Calculated properties

Pb3GeSe4 (space group R-3m) was studied in mBEEF (remark: doubtful), where its orientationally averaged effective hole mass (harmonic average) equals 0.117 m0.
C6H14N4O4Te2 (space group P-1) was studied in HSE06+D3(BJ) (remark: doubtful), where its orientationally averaged effective hole mass (harmonic average) equals 1.438 m0.
C14H24Si2 (space group C2/m) was studied in AK13 (remark: doubtful), where its orientationally averaged effective hole mass (harmonic average) equals 5.883 m0.
Na2TaNbO6 (space group R3) was studied in PBEsol (remark: doubtful), where its orientationally averaged effective hole mass (harmonic average) equals 4.197 m0.
ordered Cd0.75Zn0.25Se (space group P-43m) (using the Cd3ZnS4 cell parameters) was studied in PBEsol, where its orientationally averaged effective hole mass (harmonic average) equals 0.200 m0.
Within vdW-DF2, Mg3Cd2HgTe6 (space group Cm) (ε = +3% along [100], all other strain components zero) is found to have an orientationally averaged effective hole mass (harmonic average) of 0.243 m0.
Within r²SCAN, Mg2HgZnS4 (space group R3m) is found to have an orientationally averaged effective hole mass (harmonic average) of 0.501 m0.
Pb5HgS6 (space group C2/m) (-1.6% (001) biaxial strain) was studied in HSE06 (remark: doubtful), where its orientationally averaged effective hole mass (harmonic average) equals 0.237 m0.
CdSiP2 (space group I-42d) was studied in r²SCAN, where its orientationally averaged effective hole mass (harmonic average) equals 0.295 m0. Experiment gives CdSiP2 (I-42d) a hole mass of 0.7 m_e (chalcopyrite).
Within GFN1-xTB (tight binding), Cu4I3Cl (space group P-43m) (-1.5% biaxial strain in the (001) plane, other dimensions held) is found to have an orientationally averaged effective hole mass (harmonic average) of 0.991 m0, a total energy per atom referenced to zero strain of 4.559 meV atom⁻¹ and a mean biaxial stress (tension positive) of -1.840 GPa.
C10H14N4NiO10 (space group P-1) was studied in HSEsol (remark: doubtful), where its orientationally averaged effective hole mass (harmonic average) equals 3.707 m0.
Mg3SSe2 (space group P3m1) was studied in TPSS, where its orientationally averaged effective hole mass (harmonic average) equals 0.812 m0.
Within r²SCAN, ZnWO4 (space group P2/c) (at 20 GPa) (remark: doubtful) is found to have an orientationally averaged effective hole mass (harmonic average) of 2.142 m0.
CdInGaGeN4 (space group I-4) (ε_[100] = -1%, uniaxial) was studied in PBEsol, where its orientationally averaged effective hole mass (harmonic average) equals 0.214 m0, its total energy per atom referenced to zero strain equals 0.547 meV atom⁻¹ and its tension-positive uniaxial stress equals -1.259 GPa.
Ga5AlP2Sb4 (space group C2) was studied in OFR2, where its orientationally averaged effective hole mass (harmonic average) equals 0.129 m0.
VCdI4 (space group C2/m) was studied in r2SCAN+D3(BJ), where its orientationally averaged effective hole mass (harmonic average) equals 2.289 m0 and its highest spin magnetic moment among all atomic sites equals 2.655 μ_B.